strontium platinum germanide SrPt3Ge2 [P6/mmm]; r2SCAN; average Sr Bader charge 1.47 e; average Pt Bader charge -0.79 e; average Ge Bader charge 0.44 e
rubidium samarium bismuth sulfide Rb4Sm3BiS8 [R-3m]; r²SCAN+rVV10 shifted to the HSE06 gap (remark: 4f levels left out); photon energy hν at the 1 per micron onset of direct absorption 3.53 eV; computed energy difference ΔE (absorption onset minus band gap) 0.43 eV; photon energy hν at the 10 per micron onset of direct absorption 3.95 eV; optical absorption coefficient for vertical transitions at a wavelength of 589 nm 0.00 per μm; maximum theoretical PV efficiency for a 0.5-micrometer-thick absorber (direct absorption only) 1.0 %
Ca3VPd12 intermetallic [P4/mmm]; r2SCAN; g(E_F) 0.64 per eV per atom
KSnBr2F [P21/m]; r²SCAN+rVV10; hole eff. mass (b direction) 0.58 mₑ; hole effective mass m_h* at 8° to the [10−1] axis 1.6 mₑ; hole effective mass m_h* at 2° to the [101] axis 5.6 mₑ
KC4O2F2 [P2/c]; r2SCAN; distance between the nearest carbon and oxygen atoms 1.25 Å; distance between the nearest carbon and fluorine atoms 1.34 Å; C–C nearest-neighbor distance 1.38 Å; distance between the nearest potassium and oxygen atoms 2.70 Å
barium indium tin arsenide Ba2In2Sn2As [C2/m]; r2SCAN; V_zz(Ba) -4.45 ×10²¹ V/m²; Ba quadrupolar asymmetry parameter η_Q 0.93; absolute value of the nuclear quadrupole coupling constant of barium 25.4 MHz; max. NQR freq. (Ba) 14.4 MHz; V_zz(In) -8.80 ×10²¹ V/m²; In quadrupolar asymmetry parameter η_Q 0.31
yttrium titanium tin oxide Y4Ti3SnO14 [R-3m]; r2SCAN; basal-plane hole effective mass 1.5 mₑ; hole mass parallel to the c-axis 3.7 mₑ
lithium tin vanadium oxide Li4SnVO6 [C2]; r²SCAN+U; E_f -2.26 eV per atom